## an isolated pair of neutral Zn and Sn atoms, lowest electronic state found, classical scattering by the repulsive part of the potential, by centre-of-mass energy
scalar-relativistic r2SCAN results
remark: not checked against measurements
diffusion cross section at 100 eV: 4.43 Å²
diffusion cross section at 300 eV: 2.86 Å²
diffusion cross section at 1000 eV: 1.56 Å²
diffusion cross section at 3000 eV: 0.823 Å²

## isolated neutral Ge–Br atom pair, energy: CM frame, scattering: classical, potential: repulsive part, state: lowest found
scalar-relativistic r2SCAN results
remark: not checked against measurements
diffusion cross section at 100 eV: 4.08 Å²
diffusion cross section at 300 eV: 2.50 Å²
diffusion cross section at 1000 eV: 1.39 Å²
diffusion cross section at 3000 eV: 0.723 Å²

## isolated neutral O–Mn atom pair, energy: CM frame, scattering: classical, potential: repulsive part, state: lowest found
scalar-relativistic MP2 results
remark: not checked against measurements
diffusion cross section at 100 eV: 1.93 Å²
diffusion cross section at 300 eV: 1.15 Å²
diffusion cross section at 1000 eV: 0.582 Å²
diffusion cross section at 3000 eV: 0.247 Å²

## isolated neutral He–Nb atom pair, energy: CM frame, scattering: classical, potential: repulsive part, state: lowest found
scalar-relativistic ωB97M-V results
remark: not checked against measurements
diffusion cross section at 100 eV: 1.63 Å²
diffusion cross section at 300 eV: 0.813 Å²
diffusion cross section at 1000 eV: 0.320 Å²
diffusion cross section at 3000 eV: 0.110 Å²

## isolated neutral Lu–Pt atom pair, energy: CM frame, scattering: classical, potential: repulsive part, state: lowest found
scalar-relativistic MP2 results
remark: not checked against measurements; far from CCSD(T), as second order isn't enough
diffusion cross section at 100 eV: 5.09 Å²
diffusion cross section at 300 eV: 3.49 Å²

## isolated neutral Ca–Se atom pair, energy: CM frame, scattering: classical, potential: repulsive part, state: lowest found
scalar-relativistic LDA results
remark: not checked against measurements
diffusion cross section at 100 eV: 3.97 Å²
diffusion cross section at 300 eV: 2.35 Å²
diffusion cross section at 1000 eV: 1.15 Å²
diffusion cross section at 3000 eV: 0.565 Å²

## isolated neutral Ti–Fe atom pair, energy: CM frame, scattering: classical, potential: repulsive part, state: lowest found
scalar-relativistic r2SCAN results
remark: not checked against measurements
diffusion cross section at 100 eV: 2.77 Å²
diffusion cross section at 300 eV: 1.76 Å²
diffusion cross section at 1000 eV: 0.988 Å²
diffusion cross section at 3000 eV: 0.498 Å²

## an isolated pair of neutral C and Ba atoms, lowest electronic state found, classical scattering by the repulsive part of the potential, by centre-of-mass energy
scalar-relativistic r2SCAN results
remark: not checked against measurements
diffusion cross section at 100 eV: 3.01 Å²
diffusion cross section at 300 eV: 1.72 Å²
diffusion cross section at 1000 eV: 0.807 Å²
diffusion cross section at 3000 eV: 0.352 Å²

## isolated neutral O–Na atom pair, energy: CM frame, scattering: classical, potential: repulsive part, state: lowest found
scalar-relativistic CCSD(T) results
remark: not checked against measurements; less sure, as one determinant describes the pair poorly
diffusion cross section at 100 eV: 1.67 Å²
diffusion cross section at 300 eV: 0.870 Å²
diffusion cross section at 1000 eV: 0.380 Å²
diffusion cross section at 3000 eV: 0.140 Å²

## isolated neutral Cl–Au atom pair, energy: CM frame, scattering: classical, potential: repulsive part, state: lowest found
scalar-relativistic MP2 results
remark: not checked against measurements; less sure, as one determinant describes the pair poorly
diffusion cross section at 1000 eV: 1.46 Å²

## isolated neutral Ge–Ta atom pair, energy: CM frame, scattering: classical, potential: repulsive part, state: lowest found
scalar-relativistic Hartree-Fock results
remark: not checked against measurements
diffusion cross section at 100 eV: 4.64 Å²
diffusion cross section at 300 eV: 2.94 Å²
diffusion cross section at 1000 eV: 1.66 Å²
diffusion cross section at 3000 eV: 0.933 Å²

## isolated neutral Zr–Mo atom pair, energy: CM frame, scattering: classical, potential: repulsive part, state: lowest found
scalar-relativistic ωB97M-V results
remark: not checked against measurements
diffusion cross section at 100 eV: 4.45 Å²
diffusion cross section at 300 eV: 2.99 Å²
diffusion cross section at 1000 eV: 1.71 Å²
diffusion cross section at 3000 eV: 0.891 Å²

## isolated neutral Kr–W atom pair, energy: CM frame, scattering: classical, potential: repulsive part, state: lowest found
scalar-relativistic LDA results
remark: not checked against measurements
diffusion cross section at 100 eV: 5.01 Å²
diffusion cross section at 300 eV: 3.19 Å²
diffusion cross section at 1000 eV: 1.79 Å²
diffusion cross section at 3000 eV: 0.994 Å²

## isolated neutral Si–Cs atom pair, energy: CM frame, scattering: classical, potential: repulsive part, state: lowest found
scalar-relativistic CCSD(T) results
remark: not checked against measurements
diffusion cross section at 100 eV: 4.75 Å²
diffusion cross section at 300 eV: 2.66 Å²

## isolated neutral Si–Te atom pair, energy: CM frame, scattering: classical, potential: repulsive part, state: lowest found
scalar-relativistic MP2 results
remark: not checked against measurements
diffusion cross section at 100 eV: 4.14 Å²
diffusion cross section at 300 eV: 2.45 Å²
diffusion cross section at 1000 eV: 1.26 Å²
diffusion cross section at 3000 eV: 0.598 Å²

## isolated neutral Mn–Kr atom pair, energy: CM frame, scattering: classical, potential: repulsive part, state: lowest found
scalar-relativistic ωB97M-V results
remark: not checked against measurements
diffusion cross section at 100 eV: 3.98 Å²
diffusion cross section at 300 eV: 2.42 Å²
diffusion cross section at 1000 eV: 1.29 Å²
diffusion cross section at 3000 eV: 0.638 Å²

## isolated neutral Xe–Ta atom pair, energy: CM frame, scattering: classical, potential: repulsive part, state: lowest found
scalar-relativistic PBE0 results
remark: not checked against measurements
diffusion cross section at 100 eV: 6.01 Å²
diffusion cross section at 300 eV: 3.79 Å²
diffusion cross section at 1000 eV: 2.13 Å²
diffusion cross section at 3000 eV: 1.20 Å²

## isolated neutral B–La atom pair, energy: CM frame, scattering: classical, potential: repulsive part, state: lowest found
scalar-relativistic MP2 results
remark: not checked against measurements
diffusion cross section at 100 eV: 2.86 Å²
diffusion cross section at 300 eV: 1.58 Å²

## isolated neutral Rb–Te atom pair, energy: CM frame, scattering: classical, potential: repulsive part, state: lowest found
scalar-relativistic LDA results
remark: not checked against measurements
diffusion cross section at 100 eV: 5.55 Å²
diffusion cross section at 300 eV: 3.39 Å²
diffusion cross section at 1000 eV: 1.85 Å²
diffusion cross section at 3000 eV: 0.969 Å²

## single gas-phase pair of neutral Be atoms, energy: CM frame, scattering: classical, potential: repulsive part, state: lowest found
scalar-relativistic PBE0 results
remark: not checked against measurements
diffusion cross section at 100 eV: 0.815 Å²
diffusion cross section at 300 eV: 0.326 Å²
diffusion cross section at 1000 eV: 0.0938 Å²
diffusion cross section at 3000 eV: 0.0228 Å²

## isolated neutral Zn–Pb atom pair, energy: CM frame, scattering: classical, potential: repulsive part, state: lowest found
scalar-relativistic ωB97M-V results
remark: not checked against measurements
diffusion cross section at 100 eV: 4.83 Å²
diffusion cross section at 300 eV: 3.13 Å²
diffusion cross section at 1000 eV: 1.76 Å²
diffusion cross section at 3000 eV: 0.974 Å²

## isolated neutral P–Cu atom pair, energy: CM frame, scattering: classical, potential: repulsive part, state: lowest found
scalar-relativistic ωB97M-V results
remark: not checked against measurements
diffusion cross section at 100 eV: 2.90 Å²
diffusion cross section at 300 eV: 1.76 Å²
diffusion cross section at 1000 eV: 0.911 Å²
diffusion cross section at 3000 eV: 0.426 Å²

## isolated neutral Cd–I atom pair, energy: CM frame, scattering: classical, potential: repulsive part, state: lowest found
scalar-relativistic CCSD(T) results
remark: not checked against measurements
diffusion cross section at 100 eV: 5.54 Å²

## isolated neutral Na–Pt atom pair, energy: CM frame, scattering: classical, potential: repulsive part, state: lowest found
scalar-relativistic LDA results
remark: not checked against measurements
diffusion cross section at 100 eV: 3.60 Å²
diffusion cross section at 300 eV: 2.21 Å²
diffusion cross section at 1000 eV: 1.15 Å²
diffusion cross section at 3000 eV: 0.574 Å²

## isolated neutral Y–Pd atom pair, energy: CM frame, scattering: classical, potential: repulsive part, state: lowest found
scalar-relativistic Hartree-Fock results
remark: not checked against measurements
diffusion cross section at 100 eV: 4.62 Å²
diffusion cross section at 300 eV: 3.04 Å²
diffusion cross section at 1000 eV: 1.76 Å²
diffusion cross section at 3000 eV: 0.929 Å²

## isolated neutral Ca–Y atom pair, energy: CM frame, scattering: classical, potential: repulsive part, state: lowest found
scalar-relativistic r2SCAN results
remark: not checked against measurements
diffusion cross section at 100 eV: 4.31 Å²
diffusion cross section at 300 eV: 2.54 Å²
diffusion cross section at 1000 eV: 1.28 Å²
diffusion cross section at 3000 eV: 0.612 Å²

## single gas-phase pair of neutral Si atoms, energy: CM frame, scattering: classical, potential: repulsive part, state: lowest found
scalar-relativistic Hartree-Fock results
remark: not checked against measurements
diffusion cross section at 100 eV: 2.79 Å²
diffusion cross section at 300 eV: 1.47 Å²
diffusion cross section at 1000 eV: 0.680 Å²
diffusion cross section at 3000 eV: 0.269 Å²

## isolated neutral Ca–Sc atom pair, energy: CM frame, scattering: classical, potential: repulsive part, state: lowest found
scalar-relativistic PBE0 results
remark: not checked against measurements
diffusion cross section at 100 eV: 3.49 Å²
diffusion cross section at 300 eV: 1.97 Å²
diffusion cross section at 1000 eV: 0.963 Å²
diffusion cross section at 3000 eV: 0.436 Å²

## isolated neutral Rh–I atom pair, energy: CM frame, scattering: classical, potential: repulsive part, state: lowest found
scalar-relativistic r2SCAN results
remark: not checked against measurements
diffusion cross section at 100 eV: 5.35 Å²
diffusion cross section at 300 eV: 3.52 Å²
diffusion cross section at 1000 eV: 1.98 Å²
diffusion cross section at 3000 eV: 1.08 Å²

## isolated neutral B–Ge atom pair, energy: CM frame, scattering: classical, potential: repulsive part, state: lowest found
scalar-relativistic LDA results
remark: not checked against measurements
diffusion cross section at 100 eV: 2.03 Å²
diffusion cross section at 300 eV: 1.10 Å²
diffusion cross section at 1000 eV: 0.499 Å²
diffusion cross section at 3000 eV: 0.199 Å²

## isolated neutral H–Y atom pair, energy: CM frame, scattering: classical, potential: repulsive part, state: lowest found
scalar-relativistic LDA results
remark: not checked against measurements
diffusion cross section at 100 eV: 1.11 Å²
diffusion cross section at 300 eV: 0.490 Å²
diffusion cross section at 1000 eV: 0.161 Å²
diffusion cross section at 3000 eV: 0.0506 Å²

## isolated neutral Cr–Mo atom pair, energy: CM frame, scattering: classical, potential: repulsive part, state: lowest found
scalar-relativistic LDA results
remark: not checked against measurements
diffusion cross section at 100 eV: 3.44 Å²
diffusion cross section at 300 eV: 2.30 Å²
diffusion cross section at 1000 eV: 1.33 Å²
diffusion cross section at 3000 eV: 0.690 Å²